Calculated properties

GGA-PBEsol run on Si monovacancy on the mixed Si–W termination of C11b WSi2(103), ideal, unreconstructed surface (remark: the same calculation in r2SCAN missed its lab check on pure metals' adatoms; this ideal face wouldn't be stable in equilibrium; may not be converged with the cell's size) finished: E_f + Em, diffusion ∥ [010], stoichiometric, 300 °C = 2.36 eV, sum of formation and migration energies for diffusion across [010], stoichiometric composition at 300 °C = 3.02 eV
GGA-PBEsol run on single Mo adatom on the Si-terminated C11b MoSi2(112) surface, outermost atoms shifted to the lowest-energy configuration found without enlarging the as-cut cell (remark: the same calculation in r2SCAN missed its lab check on pure metals' adatoms; a lower path may exist; may depend on the cell's size; uses lower magnetic states in which it wasn't relaxed; this form of the face wouldn't be stable in equilibrium; may not be converged with the cell's size) finished: E_f + Em, diffusion ∥ [11-1], stoichiometric, 300 °C = 3.75 eV, sum of formation and migration energies for diffusion across [11-1], stoichiometric composition at 300 °C = 3.76 eV